First-principles data

We ran binary-encounter-Bethe (BEB) theory on G0W0 levels//ωB97X-D3(BJ) on gaseous Pt(CO)2(NH3) (name: amminedicarbonylplatinum) (remark: not checked against measurements) and found that its electron-impact total ionization cross section (TICS) at 10 eV is 0.788 Å², its electron-impact total ionization cross section (TICS) at 12 eV is 2.04 Å², its electron-impact total ionization cross section (TICS) at 15 eV is 3.74 Å², its electron-impact total ionization cross section (TICS) at 20 eV is 7.10 Å², its electron-impact total ionization cross section (TICS) at 30 eV is 12.1 Å² and its electron-impact total ionization cross section (TICS) at 50 eV is 16.3 Å².